[r2SCAN+rVV10] SiF4 on a Ge(100)-(2×1) slab whose dimers each hold one OH and one H, with all OH on the same side of the row, intact molecule, surface coverage 0.78 nm^-2: shortest adsorbate–surface Si–O distance = 1.88 Å, O-H(surf)···F hydrogen bond length (shortest, H···F) = 2.05 Å, largest change in Si-F bond length on adsorption = 0.065 Å
[DFT-r2SCAN] amorphous In-Zn mixed oxide with a molar In-to-Zn ratio of 5:1, O atom (bonded to 1 In and 3 Zn; 3.27 Å from the defect) at an O vacancy (charge 0; the missing O was bonded to 3 In and 1 Zn; nearest metals In at 2.0 Å, In at 2.2 Å, In at 2.5 Å, Zn at 3.3 Å and In at 3.5 Å) (remark: such values missed their lab check; a learned potential made the glass; it may ionize in a larger cell): NQCC C_Q for ¹⁷O = 2.75 MHz, quadrupolar asymmetry = 0.82
[r2SCAN+rVV10] bare Ru(0001) surface, band of the C-H stretch of CH3 bonded to N (the 5th highest in wavenumber of 7 such; 2 modes per cell) at the reacting site after the step Ta(NMe2)5 → Ta(NMe2)4* + NMe2*, cell area 1.0 nm² (remark: such values missed their lab check in r2SCAN+rVV10; the product may have lower forms): harmonic wavenumber of the lowest mode in the band = 2880 cm⁻¹, harmonic wavenumber of the highest mode in the band = 2904 cm⁻¹
[DFT-PBEsol] a-InGaZnO4 surface at a coverage of 6.9 OH/nm², band of the O-H stretch of OH bonded to Ga and In (one mode per cell) at the reacting site before the step O-H* + TiCl4 → O-TiCl3* + HCl, cell area 1.2 nm² (remark: such values missed their lab check in r2SCAN+rVV10; one small patch, and a learned potential made the glass): ν̃_harm = 3670 cm⁻¹
[PBEsol ΔSCF on r2SCAN+rVV10 geometries] clean monoclinic HfO2(001) surface, surface O atom (bonded to 2 Hf, and to Ti of the adsorbate; 0.3 Å below the adsorbate-free surface's top heavy atom) beside intact adsorbed TiCl4, adsorption density 0.95 nm⁻² (remark: its lab check passed, but had no case like this; the surface is metastable, as it has a lower form; at best metastable, as a reacted form is lower): O 1s binding energy (referenced to the vacuum level of the adsorbate-free surface, calibrated to one measured line) = 536.70 eV, O 1s BE shift from the substrate signal = 0.52 eV
[DFT-PBEsol] bixbyite In2O3 in Ia-3, V migration by the interstitial mechanism, path: the lowest for long-range travel, charge +3 (remark: the supercell may bias an open shell's anisotropy; a doubtful electronic state; not checked against measurements): lowest eigenvalue of the saddle-point elastic dipole tensor relative to the orientation-averaged ground state (positive for lattice expansion) = -7.8 eV, middle eigenvalue of ΔP = P_saddle − ⟨P_ground state⟩, with ⟨ ⟩ the average over orientations (positive for lattice expansion) = 6.7 eV, largest principal value of the saddle-point elastic dipole tensor relative to the orientationally averaged ground-state dipole tensor (positive for lattice expansion) = 9.8 eV
[CCSD(T)//ωB97X-D3(BJ)] exchange reaction PtF6(g) + SiH2Cl2(g) → PtClF5(g) + SiH2ClF(g) (remark: not checked against measurements; strong spin-orbit coupling is left out): ΔH_rxn at 298 K = -129.2 kJ mol⁻¹
[B3LYP-D4/C-PCM] the intermediate in the aqueous cleavage of the Ge-O bond of GeH3-OH by water, 3 further explicit waters, in pure water, associative path; at this point: adduct: Ge–O(leaving group) distance = 1.951 Å
[HSE06 + transition-state theory with r2SCAN prefactors] hydrogen interstitial (H_i) in amorphous In-Ga oxide with In:Ga = 2:1, averaged over sites (remark: a learned potential made the glass; not checked against measurements; in r2SCAN it would probably ionise first at some sites; leaves out hops that are too fast for the theory, which lowers the mean): log10 of the jump rate in Hz at 400 °C, lowest-barrier H hop between metal neighbours, charge state -1 = 7.2
[DFT-r2SCAN] amorphous 1:3:2 indium-gallium-zinc oxide, Ga atom (bonded to 4 O; 3.36 Å from the defect) at an O vacancy holding one H (charge -1; as H on metal; the missing O was bonded to 2 Ga and 1 Zn; nearest metals Ga at 1.5 Å, Ga at 1.6 Å, Zn at 2.0 Å, Ga at 3.5 Å and Zn at 3.5 Å) (remark: not checked against measurements; a learned potential made the glass; metals trap two of the electrons, and in HSE06 such forms are almost never as stable as charge +1; without the cell's charged background, about 0.2 eV higher per unit of positive charge; with the core hole its sign may differ): initial-state contribution to the Ga 1s binding energy shift from the average over Ga atoms in the defect-free film = 0.12 eV, Ga 1s binding energy shift in the initial-state approximation, relative to the same atom without the defect = -0.09 eV
[DFT-r2SCAN] Al diffusion along the coincidence interface of Mo(110) with Ti-terminated TiN(111), matched at 14:13 surface cells, rotated by 0.8°, TiN strained by 0.2% and -2.7% (remark: this method missed its lab check; an idealized interface): energy of substitutional Al relative to the lowest-energy Al configuration there = 0.00 eV, relative energy of the substitutional Al–vacancy pair on Mo sites, referenced to the most stable Al state there = 2.66 eV, interstitial or interstitialcy Al defect energy, with the most stable Al state there as zero = 4.21 eV
[RPBE on rescaled r2SCAN geometries] Ir in Fm-3m, (111) cleavage with Ag replacing Ir atoms at the fracture plane, 3.91 Ag atoms/nm² (1 per 4 primitive surface cells), charge-neutral supercell, cleaved between atomic layers 2.22 Å apart (remark: the same calculation in r2SCAN missed its lab check): E_seg per Ag atom (bulk → relaxed cleavage surface, negative values weaken cohesion) = -1.22 eV, relative change in relaxed cleavage energy compared with the pristine crystal = -18.0 %
[ωB97M-V/C-PCM//B3LYP-D4 with no outer waters and a literature proton hydration energy] aqueous deprotonation reaction [Ba(C2H3O2)(H2O)8]⁺ → [Ba(C2H3O2)(OH)(H2O)4] + H⁺ + 3 H2O, ligand, in any protonation state: acetate (remark: the same calculation in ωB97M-V/SMD missed its lab check): ionisation constant pKa at 25 °C = 17.8
[DFT-r2SCAN] InP in F-43m, substitutional Cu on the In site at the P-core 30° Shockley partial, Burgers vector 1/6⟨112⟩, line along ⟨110⟩, glide plane (111), core structure: glide set, with its core atoms paired along the line, one defect per 16.7 Å of line (remark: this method missed its lab check in Si; includes the potential of a charged line, which depends on the cell): binding energy to the dislocation (positive = attractive) for a mid-gap Fermi level, charge state -1 at the core and -2 in the bulk = 0.56 eV, defect–dislocation binding energy for q = -1, positive for attraction = 0.57 eV, defect–dislocation binding energy for q = -2, positive for attraction = 0.38 eV
[HSE06 on r2SCAN geometries] amorphous In-Ga mixed oxide with a molar In-to-Ga ratio of 1:5, O atom (bonded to 3 Ga; 3.23 Å from the defect) at an O vacancy (charge +2; the missing O was bonded to 1 In and 2 Ga; nearest metals Ga at 2.1 Å, In at 2.3 Å, Ga at 3.1 Å, Ga at 3.5 Å and In at 3.6 Å) (remark: such values missed their lab check; a learned potential made the glass): NQCC C_Q for ¹⁷O = 5.28 MHz
[r2SCAN ΔSCF on r2SCAN+rVV10 geometries] OH-terminated α-cristobalite SiO2(101) bearing 4.9 single Si–OH groups per square nanometer, C atom (in C10H10O3Y; bonded to H, O and 2 C; one of 2 alike) of the adsorbed product of the step O-Y(C5H5)2* + O3 → O-Y(C5H5)(C5H5O3)* (earlier: YCp3 binds at O-H and loses Cp as CpH), adsorption density 0.61 nm⁻² (remark: its lab check passed, but had no case like this; the product may have lower forms): C 1s binding energy (referenced to the vacuum level of the adsorbate-free surface, calibrated to one measured line) = 291.70 eV
[r2SCAN on r2SCAN+rVV10 geometries] suspended 6-cation-layer-thick TiO2 membrane cut parallel to the (101) plane of anatase (I41/amd), 2×1, bare, 1 La for Ti and 1 interstitial H per cell (39 Å²), dopants in the cation layer just beneath the outermost one (remark: not checked against measurements): solution energy (taking up hexagonal La2O3 and H2O and giving off rutile TiO2) = 1.297 eV per La, Δ(E_vac,near − E_vac,far) on doping (faces near to and far from the dopants) = -0.18 eV
[DFT-r2SCAN] amorphous In-Ga-Zn oxide (In:Ga:Zn = 4:1:1), O atom (bonded to 4 In; 3.70 Å from the defect) at an O vacancy (charge +2; the missing O was bonded to 3 In; nearest metals In at 2.3 Å, In at 2.5 Å, In at 2.8 Å, In at 3.0 Å and In at 3.1 Å) (remark: not checked against measurements; a learned potential made the glass; without the cell's charged background, about 0.2 eV higher per unit of positive charge; with the core hole its sign may differ): initial-state contribution to the O 1s binding energy shift from the average over O atoms in the defect-free film = 0.03 eV, O 1s binding energy shift in the initial-state approximation, relative to the same atom without the defect = 0.16 eV
[DFT-HSE06] HfZrO4 in Pc, La_Hf–Al_Hf pair, polar orthorhombic phase, Hf and Zr in alternate (001) planes, charge -1, spin 1/2, about C1 symmetry, nucleus: Zr with 7 O at 2.02 to 2.28 Å, 2.28 Å from the atom with the most spin (remark: this charge is never the stable one; the isotropic part is numerically unsure by about 3 MHz; the isotropic part lacks core polarization): a_iso(⁹¹Zr) = 6.19 MHz
[RPBE] α-Ta, vacancy neighboring a substitutional vanadium atom, minimum-energy geometry along the jump path: solute local moment = 0.0 μB, total magnetization change on defect formation = 0.0 μB
[HSE06-D3(BJ)//r2SCAN+rVV10] β-phase Si3N4(0001) with mixed surface termination, 6.0 NH2 plus 6.0 NH per nm², etch step (*N)SiF3 + HF(g) → *NH + SiF4(g) (HF breaking the last Si-N back bond; once the site has reacted with 2 HF; the site also has a dative bond), 1.50 nm² surface cell (remark: r2SCAN+rVV10 missed its lab check on barriers; a higher saddle may lie on the way; other bonds change too; the reference surface relaxed to a lower form; the saddle covers only a later part of the step): Ea from the adsorbed state = 0.98 eV, TS energy relative to separated reactants = 0.29 eV, overall energy barrier, desorption included (largest energy rise from any state to any later state) = 0.98 eV
[HSE06 (relaxed in HSE06)] chlorine interstitial (Cl_i) in amorphous Ga-Zn oxide with Ga:Zn = 1:2, EF − E_CBM = 0, Δμ = 0 with respect to ½Cl2 (remark: a learned potential made the glass; not checked against measurements): standard deviation of the site-dependent formation energy for the charge state q = -1 = 0.30 eV
[r2SCAN on HSE06 geometries] θ-Al2O3 in C2/m, interstitial H next to interstitial H, charge -1, spin 1/2, about C1 symmetry, nucleus: O with 3 Al at 1.76 to 1.83 Å, 2.53 Å from the atom with the most spin (remark: this charge is never the stable one; in a test radical the isotropic part was over 25% off the all-electron value): isotropic hyperfine parameter a for ¹⁷O = -33.6 MHz, uniaxial hyperfine constant b of the oxygen-17 nucleus (A∥ = a + 2b) = -6.69 MHz
[DFT-r2SCAN] amorphous Ga-Zn mixed oxide with a molar Ga-to-Zn ratio of 5:1, Ga atom (bonded to 4 O at 1.82 to 1.88 Å), pristine, quenched model 8 (remark: such values missed their lab check; a learned potential made the glass): gallium-71 quadrupolar coupling C_Q = 12.8 MHz, quadrupolar asymmetry = 0.63
[DFT-HSE06] MgO in Fm-3m, V_Mg–Ga_Mg pair, charge +1, spin 1, about C2v symmetry, nucleus: O with 6 Mg at 2.08 to 2.15 Å, 2.93 Å from the atom with the most spin, mean of 4 alike: net p-electron spin within the atom's projector augmented-wave sphere = 0.027 electrons
[HISS] Ga dangling bond (backed by two As and one O) with Zn in place of the Ga near the interface of Al2O3 on cation-terminated In0.5Ga0.5As(001), In0.5Ga0.5As side, 0.4 Å from interface 1, i.e. the upper (001) face of In0.5Ga0.5As with cation termination meeting Al2O3 (remark: one site in one model; shallow levels aren't counted): stable charge from the valence band maximum to the conduction band minimum of In0.5Ga0.5As = 0.00 e
[DFT-HSE06] an O vacancy in amorphous In-Sn oxide (In:Sn = 9:1), mean over sites (remark: a learned potential made the glass; not checked against measurements): minimum one-hop energy barrier for vacancy migration, charge +2 = 0.59 eV
[DFT-HSE06] wurtzite AlN, Pd_Al, in the q = -3 charge state (remark: from a small supercell, whose images affect the defect strongly; rough, as an atom is too loosely held to be harmonic): Pd–N stretching force constant for the 2 nearest N neighbors = 5.5 eV/Å², radial force constant per pair for the 3rd to 4th shortest Pd–N distances = 2.6 eV/Å²
[r2SCAN+rVV10] pristine (010) facet of Pnma NiSi (smallest lattice constant b), Cl atom (in Cl4W; bonded to W, and to Ni of the surface; Cl-W 2.35 Å, Cl-surface Ni 2.43 Å) of reacted WCl5 (split into Cl4W (on Ni and Si) and Cl (on Si)), adsorption density 0.89 nm⁻² (remark: the thin slab distorts; the surface is metastable, as it has a lower form; other products may be lower): height above the topmost non-hydrogen atom of the adsorbate-free surface = 2.5 Å
[rev-vdW-DF2] Al(CH3)2 on Al/Rh-terminated RhAl(110) with 3.0 preadsorbed PF3 per nm², surface cell area 1.01 nm²: shortest Al-Rh distance (adsorbate Al, surface Rh) = 2.43 Å, d_min(Al_ads-Al_surf) = 2.96 Å, shortest C-Rh distance (adsorbate C, surface Rh) = 2.26 Å, max. Al-C bond length (adsorbate) = 2.38 Å, intramolecular C–H bond length of the adsorbed species = 1.10 Å
[ωB97M-V//ωB97X-D3(BJ)] the gas-phase dissociation Nb(tBu)Cl4⁻ → Nb(tBu)Cl3 + Cl⁻ (remark: not checked against measurements): 0 K dissociation energy = 2.16 eV
[RPBE//rev-vdW-DF2] Zr(CH3O)(MeCp)2 adsorbed on Al-terminated D023-ZrAl3(110) (remark: the same calculation in rev-vdW-DF2 missed its lab check; some starts fell apart, so it may be short-lived): reaction energy to form it from solid zirconium and gaseous CH4, H2O and H2 = 12.51 eV